Simulation summary

Q: What does r²SCAN give for Zr4AgCu in C2/m?
A: The minimum first-shell distance around Cu is 2.888 Å and the longest Cu bond length in the first coordination shell is 3.264 Å.